Calculated properties

K2SnGeH6 in Pm, #6, gap: G0W0, wavelength: 1550, thickness: 500 by r2SCAN+rVV10 with independent particles and G0W0's gap, at 1550 nm → index of refraction at λ = 1550 nm (if hν is below the direct bandgap) 1.94, optical birefringence at λ = 1550 nm (provided ħω is below the direct bandgap) 0.070
Cs2CdGe4 in Imm2, gap: HSE06, wavelength: 1550, thickness: 500 by r2SCAN+rVV10 with independent particles and HSE06's gap, at 1550 nm → index of refraction at λ = 1550 nm (if hν is below the direct bandgap) 2.78, optical birefringence at λ = 1550 nm (provided ħω is below the direct bandgap) 0.671
Ga6S7 in P-3m1, #164, gap: own, wavelength: 1550, thickness: 500 by r2SCAN with independent particles and r2SCAN's gap, at 1550 nm → index of refraction at λ = 1550 nm (if hν is below the direct bandgap) 2.56, optical birefringence at λ = 1550 nm (provided ħω is below the direct bandgap) 0.005